DFT results

Q: What does PBE+D3 give for Mg2Zn5STe6 (R3m)?
A: The mean electron mass is 0.15 electron masses.

When unstrained TiO2 (anatase, I41/amd) is measured, the electron mass is 1 m_e (smallest effective mass, slightly oxygen-deficient).
Q: What does PBEsol give for TiO2 (Fd-3m) (ε_biax = -1.5% in the (110) plane)?
A: The mean electron mass is 0.92 electron masses.

Task: estimate the LDA result for MgGeO2 (P4mm) (at 3 GPa).
Answer: mean electron mass 0.86 electron masses

Task: estimate the PBEsol result for a two-dimensional structure of ordered In0.5Ga0.5S (+2% equibiaxial in-plane strain).
Answer: mean electron mass 0.21 electron masses